DFT results

We ran DFT-r2SCAN on wurtzite lanthanum nitride and found that its highest polar longitudinal frequency is 539 cm-1. We ran DFT-r2SCAN on Y₃CuSnS₇ (P6₃) and found that its highest polar longitudinal frequency is 397 cm-1. We ran r2SCAN and r2SCAN+rVV10 on Ca2Bi10O17 (P1) and found that its highest polar longitudinal frequency is 682 cm-1. We ran r2SCAN and r2SCAN+rVV10 on GeSi₂As₃ (C2/m) and found that its highest polar longitudinal frequency is 504 cm-1.